Calculated properties

1. KAs$_4$O$_6$I [No. 191]: GGA-PBEsol lowest optical phonon at the zone centre (negative if imaginary) 40.12 cm⁻¹
2. InB$_2$N$_2$P [No. 156]: GGA-PBE volume 11.3 Å³ per atom